Compound	Space group	Method	Remark	Highest-frequency Γ mode without LO–TO splitting [cm-1]
MnPtBr6	#148	DFT-PBEsol	not the ground state; without LO-TO splitting	211